MnHfF6 (R-3): calculated and measured properties

Lattice constant c. Calculations give 14.22 Å with DFT-r2SCAN and 14.15 Å with DFT-PBEsol. Experiment gives 14.11 Å (LiSbF6 type, low-temperature form, at or below 185 K).